compound & symmetry & theory & result \\
\hline
orthorhombic MnSnSb & Fmmm & r²SCAN & hyperbolic spectral bandwidth Δ(ħω) 0.00 eV; average interband ε₂ between 800 and 2500 nm 63 \\
monoclinic Ca4Ga2Sn5 & P2/m & r²SCAN & EFG tensor eigenvalue Vzz for Ga -4.59 ×10²¹ V/m²; η of the EFG at Ga 0.35; absolute value of the nuclear quadrupole coupling constant of gallium 19.0 MHz; highest zero-field quadrupole resonance frequency of the Ga nuclei 9.67 MHz \\
triclinic ZnCoF5 & P-1 & r2SCAN+U & max. atomic-sphere spin moment ms 3.11 Bohr magnetons \\
hexagonal Sc8RhIn3 & P63mc & r²SCAN & In 5p PDOS per atom integrated over occupied states 2.9; occupied In 5p band centre relative to EF -1.93 eV \\
orthorhombic Mg5Rh6P & Immm & r²SCAN & second-order elastic constant C44 80.6 GPa; second-order elastic constant C55 81.0 GPa; second-order elastic constant C66 63.8 GPa \\
rhombohedral silver antimony telluride & R-3m & r2SCAN+rVV10 & second-order elastic constant C11 87.9 GPa; second-order elastic constant C12 40.5 GPa; second-order elastic constant C13 46.7 GPa; second-order elastic constant C33 73.5 GPa; second-order elastic constant C44 25.4 GPa; second-order elastic constant C14 8.7 GPa \\
orthorhombic KBeVSe3 & Cmcm & r²SCAN & net magnetization 0.00 μ_B/atom \\
tetragonal Tm4Si2O7S3 & I41/amd & r²SCAN & E_f -3.19 eV/atom \\